formula	symmetry	system	method	result
Pt6Hf2B	Fm-3m, no. 225	with the lattice vectors of Ti2Pt6B	DFT-r2SCAN	nearest-neighbor distance averaged over all atoms 2.265 angstrom; mean distance d_avg of the 12 nearest atoms from the Hf site 2.864 angstrom
Ni7PdPtFe3	Pmmm, no. 47	[010]–[001] shear strain: +3.6%	DFT-r2SCAN	nearest-neighbor distance averaged over all atoms 2.462 angstrom; shortest bond length from Pd to its first coordination sphere 2.594 angstrom; longest Pd bond length in the first coordination shell 2.711 angstrom
FeTa	Pm-3m, no. 221	noncollinear tetrahedral spin configuration	DFT-PBEsol	nearest-neighbor distance averaged over all atoms 2.621 angstrom
CuAgSrBaO4	Pmmm, no. 47	[100]–[001] shear strain: +2.4%	DFT-r2SCAN	nearest-neighbor distance averaged over all atoms 2.147 angstrom; shortest bond length from Ag to its first coordination sphere 2.194 angstrom; longest Ag bond length in the first coordination shell 2.194 angstrom